transition-state theory on optB88-vdW//r²SCAN+rVV10 predicts that the reaction O-H* + Ru(dmpd)2 → O-Ru(dmpd)* + Hdmpd (Ru(dmpd)2 = bis(2,4-dimethylpentadienyl)ruthenium) at a full inhibitor layer of bis(dimethylamino)dimethylsilane (bound by SiMe2(NMe2)2 + H* → SiC4H12N* + C2H7N; 0.7 per nm²) on methylated a-SiO2 representing SiOCH, with surface densities of 2.8 nm⁻² for Si-CH3 and 1.4 nm⁻² for OH (in-plane cell area 1.45 nm², pressure of the gas 10 Pa) (remark: not checked against measurements; a higher saddle may lie on the way; from a constrained structure, not a true saddle; one patch of a glass that a learned potential made; the slab may have a lower form; the true top may be higher; with estimated vibrations) has an Arrhenius parameter E_a for the rate constant from the adsorbed state at 250 °C of 2.85 eV, a base-10 logarithm of the unimolecular rate constant from the adsorbed state in s⁻¹ at 250 °C of -13.1, a decadic logarithm of the reverse reaction rate constant, k in s⁻¹, at 250 °C of 9.8 and a log10 of the reactive uptake coefficient at 250 °C of -23.6.
transition-state theory on r²SCAN+rVV10 predicts that the reaction [CHO2]* + Ru(tmm)(CO)3 → [CHO2]Ru(tmm)(CO)2* + CO (Ru(tmm)(CO)3 = tricarbonyl(trimethylenemethane)ruthenium) at a full inhibitor layer of HCOOH (bound by HCOOH + NH2* → CHO2* + NH3; 4.3 per nm²), less one molecule per cell, on a-Si3N4 with 4.3 NH2/nm² and 4.3 NH/nm² (in-plane cell area 1.16 nm², pressure of the gas 10 Pa) (remark: not checked against measurements; its edge-sharing tetrahedra may be unusually reactive; one patch of a glass that a learned potential made; the slab has a lower form; with estimated vibrations) has an Arrhenius parameter E_a for the rate constant from the adsorbed state at 250 °C of 1.64 eV, a base-10 logarithm of the Arrhenius A factor for reaction from the adsorbed precursor state in s⁻¹ at 250 °C of 13.5, a base-10 logarithm of the unimolecular rate constant from the adsorbed state in s⁻¹ at 250 °C of -2.4, a decadic logarithm of the reverse reaction rate constant, k in s⁻¹, at 250 °C of 7.6, an activation energy from the local Arrhenius slope for gaseous product desorption at 250 °C of 0.13 eV and a base-10 logarithm of the Arrhenius A factor for release of the gaseous product from the surface, in s⁻¹, at 250 °C of 14.2.